{"formula": "RbBaSrTlI6", "sg": "No. 146", "xc": "DFT (PBEsol)", "electron effective mass m* [m_0]": 1.06}